{"formula": "LaGa₂Al₂", "sg": "I4/mmm, no. 139", "xc": "DFT (r2SCAN)", "colour CIELAB (L*)": 81, "colour CIELAB (a*)": 3, "colour CIELAB (b*)": 1, "colour CIELAB (C*)": 3}
{"formula": "SrPd₂B₂C", "sg": "I4/mmm, no. 139", "xc": "DFT (r2SCAN)", "colour CIELAB (L*)": 70, "colour CIELAB (a*)": 0.00, "colour CIELAB (b*)": -3, "colour CIELAB (C*)": 4}
{"formula": "BaNi₂Sb₂", "sg": "C2/m, no. 12", "xc": "DFT (r2SCAN)", "colour CIELAB (L*)": 66, "colour CIELAB (a*)": 10, "colour CIELAB (b*)": 7, "colour CIELAB (C*)": 12}
{"formula": "La6RhIr2Pt", "sg": "R3", "xc": "DFT (r2SCAN)", "colour CIELAB (L*)": 72, "colour CIELAB (a*)": -1, "colour CIELAB (b*)": -2, "colour CIELAB (C*)": 3}
{"formula": "WAlSi", "sg": "I4mm, no. 107", "xc": "DFT (r2SCAN)", "colour CIELAB (L*)": 65, "colour CIELAB (a*)": 6, "colour CIELAB (b*)": -4, "colour CIELAB (C*)": 7}
{"formula": "CuInGa₃", "sg": "P2₁/m, no. 11", "xc": "DFT (r2SCAN)", "colour CIELAB (L*)": 93, "colour CIELAB (a*)": 0.00, "colour CIELAB (b*)": 0.00, "colour CIELAB (C*)": 0.00}
{"formula": "La₂RhIr₃Ga₄", "sg": "P4̄m2, no. 115", "xc": "DFT (r2SCAN)", "colour CIELAB (L*)": 79, "colour CIELAB (a*)": -2, "colour CIELAB (b*)": 0.00, "colour CIELAB (C*)": 2}
{"formula": "CrSi₂", "sg": "I4/mmm, no. 139", "xc": "DFT (r2SCAN)", "colour CIELAB (L*)": 73, "colour CIELAB (a*)": 1, "colour CIELAB (b*)": -4, "colour CIELAB (C*)": 4}
{"formula": "Ru3PdAl4", "sg": "Pmmm", "xc": "DFT (r2SCAN)", "colour CIELAB (L*)": 72, "colour CIELAB (a*)": 0.00, "colour CIELAB (b*)": -2, "colour CIELAB (C*)": 2}
{"formula": "Ba5La3S8", "sg": "R-3m", "xc": "r²SCAN+rVV10", "colour CIELAB (L*)": 29, "colour CIELAB (a*)": 8, "colour CIELAB (b*)": -13, "colour CIELAB (C*)": 16}
{"formula": "ScMg2Pt", "sg": "F-43m", "xc": "DFT (r2SCAN)", "colour CIELAB (L*)": 72, "colour CIELAB (a*)": -7, "colour CIELAB (b*)": 1, "colour CIELAB (C*)": 7}
{"formula": "CaPdSn₆", "sg": "Amm2, no. 38", "xc": "DFT (r2SCAN)", "colour CIELAB (L*)": 88, "colour CIELAB (a*)": 0.00, "colour CIELAB (b*)": 1, "colour CIELAB (C*)": 1}